{"formula": "bare Mo(110) slab", "case": "C atom (bonded to H, C and S, and to Mo of the surface) of intact adsorbed thiophene, areal coverage of 0.89 per square nanometer", "xc": "r2SCAN ΔSCF on r2SCAN+rVV10 geometries", "remark": "not checked against measurements; at best metastable, as a reacted form is lower", "core-level C 1s binding-energy shift (relative to C bonded to H, C and S in gaseous thiophene, after adding the adsorbate-free surface's work function) [eV]": -1.94, "initial-state part of the C 1s shift (relative to C bonded to H, C and S in gaseous thiophene, after adding the adsorbate-free surface's work function) [eV]": 1.02, "final-state (screening) part of the C 1s shift (relative to C bonded to H, C and S in gaseous thiophene, after adding the adsorbate-free surface's work function) [eV]": -2.96}
{"formula": "bixbyite In2O3", "sg": "Ia-3", "case": "Cu on In's site, S6-symmetric In site, charge +2", "xc": "r²SCAN", "distance from Cu to O (the 6 nearest O) [Å]": 1.97}
{"formula": "pristine NiAl(110)", "case": "aniline adsorbed, 0.92 nm² surface unit cell, gas-phase pressure of 10 Pa", "xc": "transition-state theory on r2SCAN+rVV10", "remark": "not checked against measurements", "log10 of the equilibrium fractional coverage by the intact molecule, ignoring reactions (250 °C)": -3.7}
{"formula": "F2 adsorbed on Si(100)-(2×1), with one F on each dimer atom", "case": "coverage 0.85 per nm², intact", "xc": "r2SCAN+rVV10", "remark": "at best metastable, as a reacted form is lower in r2SCAN+rVV10", "deformation energy of the surface [eV]": 0.00, "deformation energy of the adsorbate [eV]": 0.01, "interaction energy of the deformed adsorbate and surface [eV]": -0.24, "nonlocal dispersion term of the adsorption energy [eV]": -0.12, "zero-point energy change on adsorption [eV]": 0.01, "highest harmonic wavenumber of the adsorbate [cm-1]": 839}